tetragonal Pd6MoMg (space group No. 123) by r2SCAN => minimum Pd–Pd interatomic distance 2.70 angstrom, distance between the nearest molybdenum and palladium atoms 2.73 angstrom, distance between the nearest magnesium and palladium atoms 2.77 angstrom
monoclinic Mg(ClO4)2 (magnesium perchlorate) (space group No. 14) by r2SCAN => distance between the nearest chlorine and oxygen atoms 1.41 angstrom, distance between the nearest magnesium and oxygen atoms 2.07 angstrom
monoclinic V3SrNa2O9 (space group No. 14) by r2SCAN+U => distance between the nearest vanadium and oxygen atoms 1.62 angstrom, distance between the nearest sodium and oxygen atoms 2.40 angstrom, distance between the nearest strontium and oxygen atoms 2.57 angstrom
monoclinic Ba2GeO4 (barium orthogermanate) (space group No. 11) by r2SCAN => distance between the nearest germanium and oxygen atoms 1.76 angstrom, distance between the nearest barium and oxygen atoms 2.63 angstrom
orthorhombic Zn9Pd2Mg3 (space group No. 71) by r2SCAN => minimum Zn–Zn interatomic distance 2.47 angstrom, distance between the nearest palladium and zinc atoms 2.64 angstrom, distance between the nearest magnesium and zinc atoms 2.77 angstrom, distance between the nearest magnesium and palladium atoms 2.86 angstrom
CaGaSiH (space group P3m1) by r2SCAN => distance between the nearest gallium and hydrogen atoms 1.73 angstrom, distance between the nearest calcium and hydrogen atoms 2.38 angstrom, distance between the nearest gallium and silicon atoms 2.42 angstrom
orthorhombic InSe2O5F (space group No. 20) by r2SCAN => distance between the nearest selenium and oxygen atoms 1.67 angstrom, distance between the nearest indium and fluorine atoms 2.12 angstrom
monoclinic CdTlNaCl4 (space group No. 11) by r2SCAN+rVV10 => distance between the nearest cadmium and chlorine atoms 2.44 angstrom, distance between the nearest sodium and chlorine atoms 2.76 angstrom, distance between the nearest thallium and chlorine atoms 3.04 angstrom
tetragonal Mg3Ca2Sr (space group No. 123) by r2SCAN => distance between the nearest calcium and magnesium atoms 3.43 angstrom, distance between the nearest strontium and magnesium atoms 3.63 angstrom
tetragonal Ga12RhSc3 (space group No. 123) by r2SCAN => minimum Ga–Ga interatomic distance 2.69 angstrom, distance between the nearest rhodium and gallium atoms 2.69 angstrom, distance between the nearest scandium and gallium atoms 2.88 angstrom
rhombohedral ULa6S12 (space group No. 148) by r2SCAN+rVV10 => distance between the nearest uranium and sulfur atoms 2.56 angstrom, distance between the nearest lanthanum and sulfur atoms 2.80 angstrom
SrIn4Sn (space group P6/mmm) by r2SCAN => minimum In–In interatomic distance 3.01 angstrom, distance between the nearest indium and tin atoms 3.41 angstrom, distance between the nearest strontium and tin atoms 3.55 angstrom
cubic CsMgAsO4·6H2O (space group No. 216) by r2SCAN => distance between the nearest hydrogen and oxygen atoms 0.99 angstrom, distance between the nearest arsenic and oxygen atoms 1.69 angstrom, distance between the nearest magnesium and oxygen atoms 2.07 angstrom, distance between the nearest cesium and oxygen atoms 3.63 angstrom
CaRhIn4 (space group Cmcm) by r2SCAN => distance between the nearest rhodium and indium atoms 2.65 angstrom, minimum In–In interatomic distance 2.99 angstrom, distance between the nearest calcium and indium atoms 3.29 angstrom
Sc6Ni5Rh (space group Cmmm) by r2SCAN => distance between the nearest scandium and nickel atoms 2.71 angstrom, distance between the nearest scandium and rhodium atoms 2.75 angstrom
Dion–Jacobson Nb2BiCsO7 by r2SCAN => distance between the nearest niobium and oxygen atoms 1.76 angstrom, distance between the nearest bismuth and oxygen atoms 2.19 angstrom, distance between the nearest cesium and oxygen atoms 3.08 angstrom
C16H6S6 (space group C2/c) by r2SCAN+rVV10 => distance between the nearest carbon and hydrogen atoms 1.08 angstrom, minimum C–C interatomic distance 1.37 angstrom, distance between the nearest carbon and sulfur atoms 1.72 angstrom
orthorhombic Ag5Pt5Ba2 (space group No. 47) by r2SCAN => distance between the nearest platinum and silver atoms 2.76 angstrom, minimum Ag–Ag interatomic distance 2.81 angstrom, distance between the nearest barium and silver atoms 3.19 angstrom
Ca2Ti6O11N2 (space group Cm) by r2SCAN => distance between the nearest titanium and oxygen atoms 1.77 angstrom, distance between the nearest titanium and nitrogen atoms 1.90 angstrom, distance between the nearest calcium and oxygen atoms 2.45 angstrom
orthorhombic RhLaCa2 (space group No. 62) by r2SCAN => distance between the nearest lanthanum and rhodium atoms 2.54 angstrom, distance between the nearest calcium and rhodium atoms 3.09 angstrom
orthorhombic-I zirconia (space group No. 61) by r2SCAN => distance between the nearest zirconium and oxygen atoms 2.07 angstrom
hexagonal Co3Sc (space group No. 194) by r2SCAN => minimum Co–Co interatomic distance 2.41 angstrom, distance between the nearest scandium and cobalt atoms 2.78 angstrom
tetragonal In2Y4O (space group No. 139) by r2SCAN => distance between the nearest yttrium and oxygen atoms 2.32 angstrom, distance between the nearest yttrium and indium atoms 3.17 angstrom
tetragonal NpBaLiF8 (space group No. 82) by r2SCAN => distance between the nearest lithium and fluorine atoms 1.90 angstrom, distance between the nearest neptunium and fluorine atoms 2.18 angstrom, distance between the nearest barium and fluorine atoms 2.58 angstrom
orthorhombic Ni2O7S (space group No. 31) by r2SCAN+U => distance between the nearest sulfur and oxygen atoms 1.45 angstrom, minimum O–O interatomic distance 1.46 angstrom, distance between the nearest nickel and oxygen atoms 1.97 angstrom
monoclinic LaLiS2 (space group No. 14) by r2SCAN => distance between the nearest lithium and sulfur atoms 2.35 angstrom, distance between the nearest lanthanum and sulfur atoms 2.89 angstrom
orthorhombic MgNa2TeS4 (space group No. 74) by r2SCAN => distance between the nearest magnesium and sulfur atoms 2.65 angstrom, distance between the nearest tellurium and sulfur atoms 2.66 angstrom, distance between the nearest sodium and sulfur atoms 2.83 angstrom
rhombohedral HfHTeBr (space group No. 160) by r2SCAN+rVV10 => distance between the nearest hafnium and hydrogen atoms 2.11 angstrom, distance between the nearest hydrogen and bromine atoms 2.80 angstrom, distance between the nearest hafnium and tellurium atoms 2.86 angstrom
tetragonal Rh9FeCr2 (space group No. 123) by r2SCAN => distance between the nearest chromium and rhodium atoms 2.67 angstrom, distance between the nearest iron and rhodium atoms 2.67 angstrom, minimum Rh–Rh interatomic distance 2.67 angstrom
orthorhombic IrYbO3 (space group No. 63) by r2SCAN => distance between the nearest iridium and oxygen atoms 2.01 angstrom, distance between the nearest ytterbium and oxygen atoms 2.23 angstrom
monoclinic C5H5NICl (pyridine iodine monochloride) (space group No. 11) by r2SCAN+rVV10 => distance between the nearest hydrogen and nitrogen atoms 1.05 angstrom, distance between the nearest carbon and hydrogen atoms 1.08 angstrom, distance between the nearest carbon and nitrogen atoms 1.34 angstrom, distance between the nearest carbon and chlorine atoms 1.71 angstrom, distance between the nearest hydrogen and iodine atoms 2.37 angstrom
rhombohedral PuPb2CsO6 (space group No. 146) by r2SCAN => distance between the nearest plutonium and oxygen atoms 2.01 angstrom, distance between the nearest lead and oxygen atoms 2.26 angstrom, distance between the nearest cesium and oxygen atoms 2.98 angstrom